First-principles data

Sc<sub>3</sub>SiN<sub>2</sub> (P6<sub>3</sub>/mmc) | r²SCAN | magnetic moment per atom: 0.00 Bohr magnetons per atom
Bi4As2Se3 (P-3m1) | r²SCAN+rVV10 | magnetic moment per atom: 0.00 Bohr magnetons per atom
Gd24InGa7O48 (Cm) | r²SCAN (remark: the magnetic order is undecided) | magnetic moment per atom: 0.00 Bohr magnetons per atom
La<sub>2</sub>Rh<sub>3</sub>Cu (R-3m) | r²SCAN | magnetic moment per atom: 0.00 Bohr magnetons per atom
ScTi<sub>2</sub>N<sub>3</sub> (C2/m) | r²SCAN | magnetic moment per atom: 0.00 Bohr magnetons per atom
Ba<sub>24</sub>VMo<sub>7</sub>O<sub>48</sub> (P1) | r²SCAN (remark: the magnetic order is undecided) | magnetic moment per atom: 0.01 Bohr magnetons per atom
Cd15IrO8Te8 (P1) | r²SCAN | magnetic moment per atom: 0.00 Bohr magnetons per atom
V<sub>2</sub>MoO<sub>8</sub> (Cmm2) | r²SCAN+rVV10 | magnetic moment per atom: 0.00 Bohr magnetons per atom
Heusler Ni<sub>2</sub>MnGe | r²SCAN | magnetic moment per atom: 1.08 Bohr magnetons per atom
La<sub>4</sub>Bi<sub>2</sub>Te (I-42d) | r²SCAN+rVV10 | magnetic moment per atom: 0.00 Bohr magnetons per atom
SrB<sub>2</sub> (P6/mmm) | r²SCAN | magnetic moment per atom: 0.00 Bohr magnetons per atom
Pr<sub>3</sub>CuSi<sub>3</sub> (Imm2) | PBEsol (remark: 4f moments left out) | magnetic moment per atom: 0.00 Bohr magnetons per atom